Simulation summary

- ZrN [Fm-3m], Sn migration by the vacancy mechanism, on N's site, paired with a vacancy of N: optB86b-vdW on r2SCAN geometries (remark: not checked against measurements) solute–vacancy binding energy (positive = attractive) 0.21 eV
- cubic NiAl [Pm-3m], Ge diffusion via vacancies, on Al's site, paired with a vacancy of Al: optB86b-vdW on r2SCAN geometries (remark: not checked against measurements) solute–vacancy binding energy (positive = attractive) 0.22 eV